DFT results

Within DFT (PBEsol), N substituting for S in Li4SSe in P4/mmm (1 in 4) is found to have a net spin moment of the cell of 0.997 μB and a largest spin moment on one atom of 0.552 μB. Ti_Ta in trirutile Ta2VO6 (1 in 8) was studied in r2SCAN+D3(BJ) (remark: not the ground state), where its net spin moment of the cell equals 11 μB and its largest spin moment on one atom equals 2.049 μB. Within DFT (PBEsol), a neutral B vacancy in RbZn2BO3Br2 in R32 (36-atom cell) is found to have a net spin moment of the cell of 3 μB and a largest spin moment on one atom of 0.785 μB. Within DFT (PBEsol), hafnium-site vanadium in Ba2HfTe4 in P21/m (1 in 4) is found to have a net spin moment of the cell of 1 μB and a largest spin moment on one atom of 1.052 μB. Within DFT (PBEsol), a neutral Hf vacancy (site 1 of 2) in Hf3SnO8 in C2/m (36-atom cell) is found to have a net spin moment of the cell of 3.925 μB and a largest spin moment on one atom of 0.425 μB. Mg_Zn in TiAu3Zn2 in P4/mmm (1 in 8) was studied in hybrid DFT (HSE06) (remark: doubtful), where its net spin moment of the cell equals 4.596 μB. Ni_Ag in AgCuCdGeSe4 in I-4 (1 in 4) was studied in r2SCAN+rVV10, where its net spin moment of the cell equals 1.074 μB and its largest spin moment on one atom equals 0.897 μB. Sc_Cu in delafossite CuAlO2 in R-3m (1 in 16) was studied in DFT (PBEsol) (remark: doubtful), where its net spin moment of the cell equals 0.198 μB and its largest spin moment on one atom equals 0.039 μB. Br_O (3-fold site) in GdNbO4 in C2/c (1 in 16) was studied in DFT (r2SCAN), where its net spin moment of the cell equals 29 μB and its largest spin moment on one atom equals 6.765 μB. F_O (3-fold site) in NiZnGeO4 in Cmcm (4.17% F) was studied in DFT (PBEsol) (remark: not the ground state), where its net spin moment of the cell equals 11.07 μB and its largest spin moment on one atom equals 1.528 μB. Si_In^0 in a sheet of InSiS3 (30-atom cell) was studied in v2-sregTM, where its net spin moment of the cell equals 1 μB and its largest spin moment on one atom equals 0.233 μB. A neutral Ba vacancy in Ba2ZnO2Cl2 in C2/m (28-atom cell) was studied in EV93, where its net spin moment of the cell equals 1.996 μB and its largest spin moment on one atom equals 0.491 μB. Mn substituting for Cr in ScIn2CrO6 in R3 (1 in 4) was studied in DFT (PBEsol), where its net spin moment of the cell equals 13 μB and its largest spin moment on one atom equals 3.333 μB. Sb_Se (next to 2 Cd and 2 Zn) in CdZn3Se4 in Amm2 (1 in 16) was studied in DFT (r2SCAN), where its net spin moment of the cell equals 1 μB and its largest spin moment on one atom equals 0.256 μB. Mn_Ti^0 in Ba3Ti2MnO9 in P-3m1 (45-atom cell) was studied in r2SCAN+rVV10, where its net spin moment of the cell equals 12 μB and its largest spin moment on one atom equals 2.555 μB. Within vdW-DF-cx, Pb_Sb (site 2 of 3) in ScSb3Se3Te3 in Cm (1 in 9) (remark: doubtful) is found to have a net spin moment of the cell of 0.026 μB and a largest spin moment on one atom of 0.002 μB. Within TM, Cu_i^0 in Hf5SSe9 in P3m1 (60-atom cell) (remark: doubtful) is found to have a net spin moment of the cell of 0.068 μB and a largest spin moment on one atom of 0.009 μB. Ge substituting for As (site 2 of 2) in In3N2As in P3m1 (1 in 6) was studied in hybrid DFT (HSE06) (remark: doubtful), where its net spin moment of the cell equals 0.000 μB and its largest spin moment on one atom equals 0.000 μB. Within DFT (LDA), Ga_Mo in powellite (CaMoO4) (1 in 4) is found to have a net spin moment of the cell of 3 μB and a largest spin moment on one atom of 0.364 μB. Ge_Ga (site 1 of 2) in Ga2PbBr6 in R3 (1 in 8) was studied in rSCAN, where its net spin moment of the cell equals 1 μB and its largest spin moment on one atom equals 0.253 μB. V_H^0 in HNiOF in R3m (28-atom cell) was studied in DFT (r2SCAN), where its net spin moment of the cell equals 15 μB and its largest spin moment on one atom equals 1.790 μB. Within DFT (PBEsol), Pb_Sc (site 1 of 3) in ScInN2 in P3m1 (1 in 9) (remark: doubtful: the moment doesn't fit the electron count, so bands are partly filled on this k-mesh) is found to have a net spin moment of the cell of 0.875 μB and a largest spin moment on one atom of 0.137 μB. Cd_Sc in La2ScTaO7 in Imma (1 in 4) was studied in r2SCAN+rVV10, where its net spin moment of the cell equals 1 μB and its largest spin moment on one atom equals 0.275 μB. Bi_Te^0 (site 2 of 5) in Bi3SbSTe5 in Cm (30-atom cell) was studied in HSE06+D3(BJ) (remark: doubtful), where its net spin moment of the cell equals 0.500 μB and its largest spin moment on one atom equals 0.100 μB. Within DFT (PBEsol), Ru_Nb in double perovskite Sr2AlNbO6 (1 in 4) is found to have a net spin moment of the cell of 3 μB. Within DFT (r2SCAN), Si substituting for Ga (site 1 of 2) in HfTiFe2Ir2Ga2 in P-4m2 (1 in 8) (remark: doubtful) is found to have a net spin moment of the cell of 0.463 μB and a largest spin moment on one atom of 1.193 μB. Within DFT (LDA), Te_Br (4-fold site) in Na2FeBr4 in Cmmm (1 in 16) is found to have a net spin moment of the cell of 17 μB and a largest spin moment on one atom of 3.659 μB. V_Ga^0 (6-fold site) in MgZnGa4O8 in R3m (56-atom cell) was studied in DFT (PBEsol), where its net spin moment of the cell equals 3 μB and its largest spin moment on one atom equals 0.468 μB. Ni_Li (site 1 of 2) in Li2PbF6 in R3 (1 in 8) was studied in WC (remark: doubtful: the moment doesn't fit the electron count, so bands are partly filled on this k-mesh), where its net spin moment of the cell equals 1.593 μB and its largest spin moment on one atom equals 1.619 μB. Re substituting for Lu in fergusonite LuNbO4 in C2/c (1 in 4) was studied in DFT (PBEsol), where its net spin moment of the cell equals 2 μB. Within DFT (r2SCAN), V_As^0 (site 2 of 2) in GaAl5As2Sb4 in P3m1 (48-atom cell) (remark: doubtful: the moment doesn't fit the electron count, so bands are partly filled on this k-mesh) is found to have a net spin moment of the cell of 0.778 μB and a largest spin moment on one atom of 0.088 μB. Within DFT (PBEsol), P_C in Mn2ZnC in R-3m (1 in 7) (remark: doubtful) is found to have a net spin moment of the cell of 26.92 μB.